{"formula": "AlSeCl", "sg": "Pca2_1, orthorhombic", "xc": "r2SCAN+rVV10", "volume [Å³ per atom]": 26}
{"formula": "K2Cd(N3)4", "sg": "P2, monoclinic", "xc": "r2SCAN", "density [g/cm³]": 2.09, "cohesive energy [eV/atom]": 3.88}
{"formula": "Li2Gd2GaGe", "sg": "P-6m2", "xc": "r2SCAN", "density [g/cm³]": 6.18, "energy above competing phases [meV/atom]": 70, "cohesive energy [eV/atom]": 3.53, "states at Fermi level [per eV per atom]": 0.44}
{"formula": "RbKO", "sg": "Pnma, orthorhombic", "xc": "HSE06", "theoretical least direct gap [eV]": 3.05}
{"formula": "RbMo3O6S2", "sg": "C2/m, monoclinic", "xc": "r2SCAN", "magnetic moment [μB per atom]": 0.0}
{"formula": "Y2BeO4", "sg": "Pnma, orthorhombic", "xc": "r2SCAN", "magnetic moment [μB per atom]": 0.0}
{"formula": "ZrAs2O7", "sg": "R-3, rhombohedral", "xc": "PBE", "formation energy [eV per atom]": -1.8}
{"formula": "BaNbO2N", "sg": "P3_121, trigonal", "xc": "PBE", "volume [Å³ per atom]": 14}
{"formula": "PtBrCl", "sg": "P-1, triclinic", "xc": "DD-r2SCANH with spin-orbit coupling", "theoretical band gap [eV]": 2.5}
{"formula": "NbBe2H9", "sg": "P-6", "xc": "HSE06", "theoretical band gap [eV]": 3.4}
{"formula": "TaFeC", "sg": "P4/nmm, tetragonal", "xc": "r2SCAN", "magnetic moment [μB per atom]": 0.0}
{"formula": "ZnCoMnO4", "sg": "Imma, orthorhombic", "xc": "r2SCAN+U", "density [g/cm³]": 5.74}